DFT results

r²SCAN predicts that CaKCO3F (P-6m2, hexagonal) (-1% biaxial strain in the (0001) plane) has an ε⊥ (normal to the (0001) plane) of 0.476 %.

r²SCAN gives AuCoNbY (Amm2, orthorhombic) (at 6 GPa) a length of lattice vector a of 4.056 angstrom, a unit-cell edge length b of 3.295 angstrom, a unit-cell edge length c of 10.72 angstrom, a mass per unit volume of 10.14 g cm⁻³, a mean nearest-neighbour (NN) spacing of 2.630 angstrom and a shortest center-to-vertex distance in the Co coordination polyhedron of 2.578 angstrom.

LDA gives SnSi2Ge3 (Imm2) an average volume per atom of 22.9 Å³/atom.

PET-OMat-S (machine-learned potential) predicts that Nb3TaP4 (Cc, monoclinic) (Cc order with 50% unlike pairs) has a GH of 110.1 GPa, a polycrystalline Young's modulus (Hill) of 276.5 GPa, a highest phonon frequency at q = 0 for the cell used in the calculation of 414.0 cm-1, an E − E(C2 ordering) of 0.095 meV atom⁻¹, a Voigt-Reuss-Hill Poisson ratio ν_VRH of 0.256 and a longitudinal sound speed in the polycrystalline material of 6.680 km s⁻¹.